Simulation summary

rev-vdW-DF2 gives SiHF2(a) → SiHF(a) + F(a) on the W(110) facet a F–Si distance in the transition state, breaking bond of 2.25 Å, a magnitude of the imaginary vibrational wavenumber at the saddle point, slab kept rigid of 198 1/cm, a net Bader charge of the adsorbate at the transition state of -0.88 e and a ZPVE correction to the forward barrier height of -0.03 eV.

rev-vdW-DF2 predicts that the elementary step SiF3* + * → SiF2* + F* on CoSi2(111) with Si termination has a F–Si distance in the transition state, breaking bond of 2.44 Å, a magnitude of the imaginary vibrational wavenumber at the saddle point, slab kept rigid of 96 1/cm, a net Bader charge of the adsorbate at the transition state of -0.62 e and a ZPVE correction to the forward barrier height of -0.03 eV.